DD-PBE0 gives Al6Se5S (P3m1, #156) (+3% biaxial strain in the (0001) plane) a computed minimum direct band gap of 2.483 eV.
HSE06+D3(BJ) predicts that C6H6N4O2 (P-1) (-1% biaxial strain in the (100) plane) has a computed minimum direct band gap of 3.997 eV.
HSE06 predicts that Li2SnGeS4 (Cm, #8) has a computed minimum direct band gap of 2.709 eV and a harmonic average of the effective mass of holes over crystal directions of 0.736 m0.
r2SCAN predicts that GaBAs2 (P-4m2, #115) has a computed minimum direct band gap of 0.959 eV.
DD-r2SCANH predicts that KBaP (F-43m, #216) (-1.2% biaxial strain in the (110) plane) has a computed minimum direct band gap of 2.317 eV.
r2SCAN gives Zr4N2O5 (I4cm, #108) a computed minimum direct band gap of 2.904 eV.
SOGGA11-X gives CsKOsO4 (I-4, #82) a computed minimum direct band gap of 4.663 eV.
QSGW gives GaAlPAs (Pmm2, #25) (+2.25% biaxial strain in the (100) plane) a computed minimum direct band gap of 2.167 eV.
BEEF-vdW predicts that H8N2ClF (F-43m, #216) has a computed minimum direct band gap of 5.176 eV.
evGW@r2SCAN predicts that C18Br6 (Fdd2, #43) (at 4.5 GPa) has a computed minimum direct band gap of 2.443 eV.
GW (G₀W₀@HSE06) gives Hf2ZrGeO8 (C2/m, #12) a computed minimum direct band gap of 4.663 eV.
r2SCAN predicts that ordered MgAs0.5P3.5 (P1, #1) (-3% uniaxial strain along [001], other dimensions held) has a computed minimum direct band gap of 0.680 eV.
Experimentally, unstrained Bi2Se3 (tetradymite, R-3m) has a band gap of 0.27 eV (298 K). r2SCAN0 predicts that orthorhombic dibismuth triselenide (Pnma, #62) (+1.5% uniaxial strain along [010]) has a computed minimum direct band gap of 2.338 eV.
LDA (VWN) gives ScBiS3 (R3c, #161) a computed minimum direct band gap of 1.518 eV.
GW (G₀W₀@PBE) predicts that Cu2GaScO4 (P-3m1) (on the lattice of Cu2GaAlO4) has a computed minimum direct band gap of 3.176 eV.
HSE06+D3(BJ) gives ordered SnS1.5Se0.5 (C2/m, #12) (+2% biaxial strain in the (001) plane) a computed minimum direct band gap of 1.700 eV.